Calculated properties

Crystal  System  Method  Remark  Shift in the O K-edge absorption threshold with respect to the same atom without the defect [eV]  E_centroid(with defect) − E_centroid(without defect) for the same atom's O K-edge absorption [eV]
non-crystalline InGaZnO₄  O atom (neighbours Zn at 2.09 Å (which has 3 O), In at 2.10 Å (6 O), In at 2.25 Å (5 O), In at 2.33 Å (6 O); 2.57 Å from the defect) at an O vacancy (charge 0; the missing O was bonded to 1 In, 1 Ga and 2 Zn; nearest metals Zn at 1.5 Å, Ga at 2.0 Å, Zn at 2.3 Å, In at 2.9 Å and Ga at 3.3 Å)  LAK with a full core hole on r2SCAN geometries  such values missed their lab check; a learned potential made the glass  0.07  -0.32